crystal  functional  remark  result
amorphous Si37Ge8Se55  r2SCAN+rVV10  a learned potential made the glass  mass density ρ_m 3.518 g/cc; Young's modulus 25.115 GPa; mean coordination number ⟨r⟩ 2.873; average bond length d_avg 2.339 angstrom; formation energy -0.267 eV atom⁻¹
hafnium aluminum oxynitride glass (Al/(Hf+Al) = 0.2, N/(N+O) = 0.5)  r2SCAN+rVV10  a learned potential made the glass  dens. 9.02 g/cc
a-Nb-Ta-W-Ti-O (cation ratio Nb:Ta:W:Ti = 44:21:18:17)  r2SCAN+rVV10  a learned potential made the glass  mass density ρ_m 4.930 g/cc; Young's modulus 64.707 GPa; average cation coordination 5.420; average bond length d_avg 1.924 angstrom; formation energy -2.805 eV atom⁻¹
a-Te-Ge-Sn-As (30 at.% Ge, 6 at.% Sn and 5 at.% As, balance Te)  r2SCAN+rVV10  a learned potential made the glass  mass density ρ_m 5.497 g/cc; Young's modulus 24.631 GPa; mean coordination number ⟨r⟩ 2.795; average bond length d_avg 2.718 angstrom; formation energy 0.028 eV atom⁻¹
a-As-Se-Sb (36 at.% Se and 14 at.% Sb, balance As)  r2SCAN+rVV10  a learned potential made the glass  dens. 4.83 g/cc
Zr-Al-Si amorphous alloy (28 at.% Al and 21 at.% Si, balance Zr)  r²SCAN  a learned potential made the glass  mass density ρ_m 5.178 g/cc; mean coordination number ⟨r⟩ 11.693; average bond length d_avg 2.998 angstrom; formation energy -0.489 eV atom⁻¹
amorphous Ga17Ge14Se57Te12  r2SCAN+rVV10  a learned potential made the glass  dens. 4.61 g/cc
a-Se-Ge-In (23 at.% Ge and 12 at.% In, balance Se)  r2SCAN+rVV10  a learned potential made the glass  dens. 4.55 g/cc
a-S-Te-As (20 at.% Te and 7 at.% As, balance S)  r2SCAN+rVV10  a learned potential made the glass  dens. 3.17 g/cc
a-Al-Sn-In-O (cation ratio Al:Sn:In = 40:40:20)  r2SCAN+rVV10  a learned potential made the glass  dens. 5.50 g/cc
Fe-B-Co amorphous alloy (26 at.% B and 23 at.% Co, balance Fe)  r²SCAN  a learned potential made the glass  dens. 7.51 g/cc
a-Ge-Se-Te-Sb (29 at.% Se, 22 at.% Te and 14 at.% Sb, balance Ge)  r2SCAN+rVV10  a learned potential made the glass  mass density ρ_m 5.292 g/cc; Young's modulus 28.074 GPa; mean coordination number ⟨r⟩ 2.903; average bond length d_avg 2.638 angstrom; formation energy -0.051 eV atom⁻¹
Zr-Ni amorphous alloy (38 at.% Ni, balance Zr)  r²SCAN  a learned potential made the glass  dens. 7.20 g/cc
a-La-Si-Al-Mg-O (cation ratio La:Si:Al:Mg = 30:28:27:15)  r2SCAN+rVV10  a learned potential made the glass  mass density ρ_m 4.123 g/cc; Young's modulus 87.716 GPa; average cation coordination 5.155; average bond length d_avg 2.100 angstrom; formation energy -3.310 eV atom⁻¹
a-(Hf₀.₆₄Si₀.₂₂Zr₀.₁₄)O₂  r2SCAN+rVV10  a learned potential made the glass  mass density ρ_m 7.300 g/cc; Young's modulus 120.161 GPa; average cation coordination 5.795; average bond length d_avg 2.033 angstrom; formation energy -3.524 eV atom⁻¹
a-Si-Ta-Y-O (cation ratio Si:Ta:Y = 44:32:24)  a learned potential  -  ρ_mass 4.744 g/cc; number density (ρ_N) 69.878 atoms/nm³; mean coordination of the cations 5.119
amorphous Si50B30P20 oxide  r2SCAN+rVV10  a learned potential made the glass  dens. 2.26 g/cc
Zr-W amorphous alloy (39 at.% W, balance Zr)  r²SCAN  a learned potential made the glass; some cells are partly ordered  dens. 10.3 g/cc
amorphous B43P29Si28 oxide  r2SCAN+rVV10  a learned potential made the glass  mass density ρ_m 2.270 g/cc; Young's modulus 53.423 GPa; average cation coordination 3.700; average bond length d_avg 1.506 angstrom; formation energy -2.551 eV atom⁻¹
amorphous Zn65In22W7Si6 oxide  r2SCAN+rVV10  a learned potential made the glass  mass density ρ_m 5.941 g/cc; Young's modulus 89.462 GPa; average cation coordination 4.665; average bond length d_avg 2.008 angstrom; formation energy -1.796 eV atom⁻¹
Zr-P amorphous alloy (22 at.% P, balance Zr)  r²SCAN  a learned potential made the glass  dens. 6.25 g/cc
a-Si-Y-Al-O (cation ratio Si:Y:Al = 51:35:14)  a learned potential  -  ρ_mass 3.431 g/cc; number density (ρ_N) 73.629 atoms/nm³; mean coordination of the cations 4.911
a-Te-Ge (36 at.% Ge, balance Te)  a learned potential  -  ρ_mass 5.384 g/cc; number density (ρ_N) 30.076 atoms/nm³; average coordination 2.850
amorphous Si49Y42Ti9 oxynitride with 14% N  a learned potential  -  ρ_mass 3.823 g/cc; number density (ρ_N) 75.299 atoms/nm³; mean coordination of the cations 5.206